Simulation summary

| Formula | Space group | System | Functional | Remark | Result |
|---|---|---|---|---|---|
| Pb2As3O6Br | P21/m | Te substituting for Br, 1 in 4 | r2SCAN+rVV10 | - | net μ_spin per cell 1 μ_B; highest spin moment of any atom 0.618 μ_B |
| orthorhombic Cd₈SSe₂Te₅ | No. 25 | V_{Cd}[0] (next to 2 Se and 2 Te), periodic cell with 32 atoms | DFT-r2SCAN | doubtful: the moment doesn't fit the electron count, so bands are partly filled on this k-mesh | net μ_spin per cell 1.556 μ_B; highest spin moment of any atom 0.291 μ_B |
| tetragonal BrCl₂MnRb | No. 140 | Br_{Mn}[0], periodic cell with 40 atoms | DFT (LDA) | - | net μ_spin per cell 2 μ_B; highest spin moment of any atom 4.690 μ_B |
| rhombohedral As₂B₅P₂Sb | No. 160 | V_{As}[0] (site 2 of 2), periodic cell with 30 atoms | DFT-r2SCAN | - | net μ_spin per cell 1 μ_B; highest spin moment of any atom 0.131 μ_B |
| trigonal AgF₆KSi | No. 149 | Oᵢ[0], periodic cell with 27 atoms | DFT-HSE06 | - | net μ_spin per cell 2 μ_B; highest spin moment of any atom 1.136 μ_B |
| tetragonal PdFeCl₄ (palladium iron chloride) | No. 82 | Cr_{Fe}, 1 in every 4 substituted | WC | doubtful: the moment doesn't fit the electron count, so bands are partly filled on this k-mesh | net μ_spin per cell 14.36 μ_B; highest spin moment of any atom 3.411 μ_B |
| monoclinic Cu₂HgS₂Se₂Si | No. 5 | vanadium-on-Si substitution, 1 in every 4 substituted | DFT-PBEsol | doubtful: the moment doesn't fit the electron count, so bands are partly filled on this k-mesh | net μ_spin per cell 0.778 μ_B; highest spin moment of any atom 0.800 μ_B |
| triclinic selenium monosulfide | No. 1 | Sb_{Se} (site 1 of 3), 1 in every 12 substituted | MS0 | doubtful | net μ_spin per cell 1 μ_B |
| LiBa2AgP2 | P-6m2 | Pd substituting for Li, 1 in 4 | DFT-PBEsol | doubtful | net μ_spin per cell 0.313 μ_B; highest spin moment of any atom 0.075 μ_B |
| cubic antiperovskite Ca₃GeO | No. 221 | Si_{O}, 1 in every 8 substituted | DFT-r2SCAN | doubtful: the moment doesn't fit the electron count, so bands are partly filled on this k-mesh | net μ_spin per cell 1.25 μ_B; highest spin moment of any atom 0.312 μ_B |
| orthorhombic lanthanum scandium oxide | - | Cd_{Sc}, 1 in every 8 substituted | r2SCAN+rVV10 | - | net μ_spin per cell 1 μ_B; highest spin moment of any atom 0.167 μ_B |
| triclinic CuBiMo₂O₈ (copper bismuth molybdenum oxide) | No. 1 | Biᵢ[0], periodic cell with 36 atoms | DFT-PBEsol | - | net μ_spin per cell 1 μ_B; highest spin moment of any atom 0.364 μ_B |
| rhombohedral HTe₂V | No. 160 | v_{V}[0], periodic cell with 28 atoms | TM | doubtful: the moment doesn't fit the electron count, so bands are partly filled on this k-mesh | net μ_spin per cell 1.807 μ_B; highest spin moment of any atom 0.260 μ_B |
| K3CuC4N4 | R3c | neutral K interstitial, 48-atom cell | DFT (LDA) | - | net μ_spin per cell 0.992 μ_B; highest spin moment of any atom 0.040 μ_B |
| BaZrO3 | I4/mcm | Re substituting for Zr, 1 in 6 | r2SCAN+rVV10 | - | net μ_spin per cell 3 μ_B; highest spin moment of any atom 1.648 μ_B |
| monoclinic ZnAl₂SnN₄ (zinc aluminum tin nitride) | No. 6 | V_{Al}[0] (site 2 of 2), periodic cell with 32 atoms | DFT-PBEsol | doubtful: the moment doesn't fit the electron count, so bands are partly filled on this k-mesh | net μ_spin per cell 2.434 μ_B; highest spin moment of any atom 0.571 μ_B |
| Lu2Ti2O7 | C2/m | Hf substituting for Lu, 1 in 6 | r2SCAN+D3(BJ) | - | net μ_spin per cell 1 μ_B; highest spin moment of any atom 0.296 μ_B |
| vacancy-ordered double perovskite Rb2HfCl6 | Fm-3m | Sc substituting for Hf, 1 in 4 | DFT-HSE06 | doubtful | net μ_spin per cell 1 μ_B |
| rhombohedral Cu₃NbS₃Se | No. 160 | Co_{Cu}, 1 in every 12 substituted | DFT (LDA) | - | net μ_spin per cell 2 μ_B; highest spin moment of any atom 1.561 μ_B |
| cubic FeIK₂O₆ | No. 225 | V_{O}[0], periodic cell with 40 atoms | PBEsol+SOC | not the ground state; doubtful: the moment doesn't fit the electron count, so bands are partly filled on this k-mesh | net μ_spin per cell 19.59 μ_B; highest spin moment of any atom 3.875 μ_B; maximum absolute m_orb over all atomic sites 0.028 μ_B |
| monoclinic AsGa₃In₂Sb₄ | No. 8 | V_{Ga}[0] (site 3 of 3), periodic cell with 30 atoms | DFT-r2SCAN | doubtful: the moment doesn't fit the electron count, so bands are partly filled on this k-mesh | net μ_spin per cell 0.558 μ_B; highest spin moment of any atom 0.077 μ_B |
| trigonal Al₄AsSb₃ | No. 156 | V_{Sb}[0] (site 2 of 3), periodic cell with 72 atoms | DFT-r2SCAN | doubtful: the moment doesn't fit the electron count, so bands are partly filled on this k-mesh | net μ_spin per cell 0.500 μ_B; highest spin moment of any atom 0.059 μ_B |
| hexagonal Co-Pt compound CoPt₅ | No. 189 | Al_{Pt} (next to 2 Co and 10 Pt), 1 in every 30 substituted | DFT-PBEsol | doubtful | net μ_spin per cell 21.93 μ_B |
| orthorhombic RhPt₂ZnO₆ (rhodium platinum zinc oxide) | No. 65 | Au_{Pt}, 1 in every 6 substituted | DFT-r2SCAN | doubtful: the k-mesh, or the interpolation on it, may be too coarse | net μ_spin per cell 0.368 μ_B; highest spin moment of any atom 0.172 μ_B |